Calculated properties

With BEEF-vdW, we obtain for ScAlGe in P4/nmm a DOS near E_F (about ±0.2 eV) of 0.539 states/eV per atom. With r2SCAN+D3(BJ), we obtain for Pd4Ag5 in I4/mmm a DOS near E_F (about ±0.2 eV) of 0.328 states/eV per atom. With HISS, we obtain for La3Cu(100) in Imm2 (d_slab = 9.0 Å) a DOS near E_F (about ±0.2 eV) of 0.861 states/eV per atom. With r2SCAN+rVV10, we obtain for Ir4Rh4Ni in I4/mmm a DOS near E_F (about ±0.2 eV) of 1.185 states/eV per atom. With DFT-PBEsol, we obtain for MgLa2Co2(101) in P4/mbm (d_slab = 8.7 Å) a DOS near E_F (about ±0.2 eV) of 0.859 states/eV per atom. With DFT-r2SCAN, we obtain for Au3Sb2 in Pbam (remark: doubtful) a DOS near E_F (about ±0.2 eV) of 0.364 states/eV per atom. Calculations on V4CrMn(110) in P4/mmm (d_slab = 8.1 Å) with HSE12s yield a DOS near E_F (about ±0.2 eV) of 0.756 states/eV per atom. Calculations on NbMoO4(100) in I-4m2 (d_slab = 7.9 Å) with DFT-HSE06 yield a DOS near E_F (about ±0.2 eV) of 0.170 states/eV per atom. Calculations on Hf2Nb2CN3(110) in P2/m (d_slab = 8.0 Å) with HISS yield a DOS near E_F (about ±0.2 eV) of 0.256 states/eV per atom. Calculations on TiVInC(11-20) in P63mc (d_slab = 7.6 Å) with DFT-r2SCAN yield a DOS near E_F (about ±0.2 eV) of 0.612 states/eV per atom. Calculations on Ni2InSn2(100) in Pmmn (d_slab = 4.4 Å) with DFT-HSE06 yield a DOS near E_F (about ±0.2 eV) of 0.478 states/eV per atom. With HSE12, we obtain for NbW8(100) in I4/mmm (d_slab = 4.8 Å) a DOS near E_F (about ±0.2 eV) of 0.783 states/eV per atom.